* trigonal YbAl2Ge2(0001) surface (space group P-3m1), film thickness 6.7 Å: PET-OMat-S (machine-learned potential) E_surf 0.82 J/m²
* rhombohedral Fe4PtNi3(11-20) surface (space group R3m), film thickness 6.4 Å: DFT-r2SCAN E_surf 2.15 J/m²
* SrHN (space group I4mm), (100) surface, 9.4 Å film: optB88-vdW E_surf 0.98 J/m²
* hexagonal YAuSi(11-20) surface (space group P-6m2), film thickness 4.3 Å: SevenNet-0 (machine-learned potential) E_surf 1.16 J/m²
* tetragonal Ti4TaRu3Al2(110) surface (space group P4mm), film thickness 4.3 Å: DFT-HSE06 (remark: doubtful: it includes the strain energy of another functional's geometry) E_surf 2.11 J/m²
* hexagonal Zn2WMoN4(11-20) surface (space group P-6m2), film thickness 4.3 Å: PET-OMat-S (machine-learned potential) E_surf 2.01 J/m²
* monoclinic ordered Hf0.5Zr1.5S3(010) surface (space group C2/m), film thickness 10.7 Å: DFT-r2SCAN E_surf 0.75 J/m²
* orthorhombic Cs3AgF4(100) surface (space group Immm), film thickness 6.0 Å: r2SCAN+rVV10 E_surf 0.49 J/m²
* Pd2CuAl3 (space group P4/mmm), (110) surface, 8.6 Å film: DFT-PBEsol E_surf 1.30 J/m²
* La2ZnVO6 (space group R-3), (11-20) surface, 8.4 Å film: DFT-HSE06 E_surf 0.85 J/m²
* cubic TiPtCuAl(110) surface (space group F-43m), film thickness 8.6 Å: r2SCAN+SOC E_surf 1.83 J/m²
* monoclinic Sc3Te4(110) surface (space group C2/m), film thickness 3.9 Å: DFT (LDA) (remark: doubtful: it includes the strain energy of another functional's geometry) E_surf 0.67 J/m²
* tetragonal RuNi2Cu2Al5(110) surface (space group P4/mmm), film thickness 8.4 Å: MS-PBEl (remark: doubtful: it includes the strain energy of another functional's geometry) E_surf 1.66 J/m²
* trigonal AgInSe2(11-20) surface (space group P3m1), film thickness 6.4 Å: PET-OMat-S (machine-learned potential) E_surf 0.18 J/m²
* rhombohedral CuInS2(11-20) surface (space group R3m), film thickness 7.8 Å: DFT-r2SCAN E_surf 0.41 J/m²
* tetragonal Pt2PdNi6(100) surface (space group P42/mnm), film thickness 7.7 Å: PET-OMat-S (machine-learned potential) E_surf 2.28 J/m²
* tetragonal Mg2CdN2(110) surface (space group I4/mmm), film thickness 8.8 Å: vdW-DF3-opt1 (remark: doubtful: it includes the strain energy of another functional's geometry) E_surf 0.74 J/m²
* tetragonal Sc3Zn2Ga(110) surface (space group P4/mmm), film thickness 7.0 Å: r2SCAN+SOC E_surf 1.40 J/m²
* monoclinic TiSiGe(001) surface (space group P2/c), film thickness 6.3 Å: PET-MAD-S 1.6 (machine-learned potential) E_surf 1.63 J/m²
* tetragonal Ta2Cr(001) surface (space group I4/mmm), film thickness 9.7 Å: DFT-r2SCAN E_surf 2.65 J/m²
* tetragonal RhNi4(110) surface (space group I4/mmm), film thickness 7.2 Å: HSE12s (remark: doubtful: it includes the strain energy of another functional's geometry) E_surf 0.63 J/m²
* tetragonal Ti3Zn2Ga(110) surface (space group P4/mmm), film thickness 5.9 Å: DFT (LDA) (remark: doubtful: it includes the strain energy of another functional's geometry) E_surf 2.18 J/m²
* monoclinic CaMn2Bi2(010) surface (space group P21/m), film thickness 6.1 Å: DFT-r2SCAN (remark: not the ground state; doubtful: it includes the strain energy of another functional's geometry) E_surf 0.74 J/m²
* orthorhombic CsHg2GaSe4(001) surface (space group I222), film thickness 13.7 Å: SG4 (remark: doubtful: it includes the strain energy of another functional's geometry) E_surf 0.08 J/m²
* tetragonal ScMnRuSi2(100) surface (space group I-4m2), film thickness 5.8 Å: DFT-PBEsol E_surf 2.33 J/m²
* tetragonal RuPt(110) surface (space group P4/mmm), film thickness 5.7 Å: DFT-r2SCAN E_surf 2.58 J/m²
* monoclinic GeO2(100) surface (space group C2/m), film thickness 13.7 Å: rigid-ion Morse (force field) E_surf 1.43 J/m²
* orthorhombic Pd2B(010) surface (space group Pnnm), film thickness 10.2 Å: DFT-HSE06 (remark: doubtful: it includes the strain energy of another functional's geometry) E_surf 1.63 J/m²
* trigonal CdZn2S2Te(11-20) surface (space group P3m1), film thickness 10.2 Å: r2SCAN+D3(BJ) E_surf 0.45 J/m²
* tetragonal CoAg2Al2(110) surface (space group I4mm), film thickness 14.6 Å: vdW-DF2 (remark: doubtful: it includes the strain energy of another functional's geometry) E_surf 0.69 J/m²
* hexagonal In(10-11) surface (space group P63/m), film thickness 8.2 Å: BEEF-vdW (remark: doubtful: it includes the strain energy of another functional's geometry) E_surf 0.27 J/m² [observed: In (I4/mmm): mean surface energy = 0.674 J/m² (high temperature, near melting point)]
* MnPt4Ni5 (space group P4/m), (110) surface, 8.4 Å film: SevenNet-l3i5 (machine-learned potential) E_surf 2.06 J/m²